At the optB88-vdW level, Zr5TiN6 (Pmmm) shows an average DOS within approximately ±0.4 eV of the Fermi level of 0.355 states/eV per atom.